C1 Co1 Mg1 Ni2 in P4/mmm, no. 123 was studied in OFR2, where its density of states within about 0.2 eV of the Fermi level equals 0.672 states/eV per atom.